Computed values

formula	space group	system	functional	remark	result
cesium octahydrotriborate (CsB3H8)	Cmcm, #63	neutral vacant H site (site 1 of 3), supercell size: 72 atoms	PBEsol	-	cell spin magnetic moment 1 μB; largest local spin magnetic moment μ_spin 0.060 μB
Rb4SeTe	R-3m, #166	neutral vacant Rb site (4-fold site), supercell size: 24 atoms	LDA	-	cell spin magnetic moment 0.991 μB; largest local spin magnetic moment μ_spin 0.105 μB
AlB4N5	I-4, #82	neutral vacant N site (3-fold site), supercell size: 30 atoms	rSCAN	-	cell spin magnetic moment 1 μB; largest local spin magnetic moment μ_spin 0.241 μB
ZrFeNi4	F-43m	Pt substituting for Ni, 1 in 16	r2SCAN	doubtful	cell spin magnetic moment 16.45 μB
Sr3Cd2P4	C2/m, #12	substitutional Si impurity at the P site (8-fold site), 1 in every 16 substituted	HSE06	doubtful	cell spin magnetic moment 0.500 μB; largest local spin magnetic moment μ_spin 0.089 μB
GaAl3P2As2	P-4m2, #115	neutral Al antisite on the As site, supercell size: 32 atoms	r2SCAN	doubtful: the moment doesn't fit the electron count, so bands are partly filled on this k-mesh	cell spin magnetic moment 0.663 μB; largest local spin magnetic moment μ_spin 0.065 μB
Cs2NaNbOF5	I4mm, #107	substitutional vanadium impurity at the Nb site, 1 in every 4 substituted	HSE12s	doubtful: the run may have ended in a false, metastable or unconverged electronic or spin state	cell spin magnetic moment 2 μB
MgAu2O4	C2/c, #15	neutral vacant Au site, supercell size: 28 atoms	HLE17	-	cell spin magnetic moment 3 μB; largest local spin magnetic moment μ_spin 0.775 μB